First-principles data

Task: estimate the DFT-r2SCAN result for hexagonal Br₂ILi (space group P6₃/mmc).
Answer: reciprocal of the direction-averaged inverse hole effective mass 1.157 mₑ

Task: estimate the DFT-r2SCAN result for Ag2HgSiSe3Te (space group Cm) (-0.75% biaxial strain in the (001) plane).
Answer: lowest zone-center optical phonon frequency (negative if imaginary) 12.33 cm⁻¹

Task: estimate the PET-OMAD-S (machine-learned potential) result for rhombohedral CdHg₄SeTe₄ (space group R3m).
Answer: single-crystal elastic constant C44 10.14 GPa, isotropic Poisson ratio (VRH) 0.371, polycrystalline longitudinal elastic wave velocity vl 2.781 km s⁻¹, transverse wave speed cT in a polycrystalline solid 1.261 km s⁻¹ and elastic-constant Debye temperature TD 131.5 K

Q: What does r2SCAN+D4 give for trigonal As₅In₆N (space group P31m)?
A: The cell volume per atom is 25.6 Å3/atom.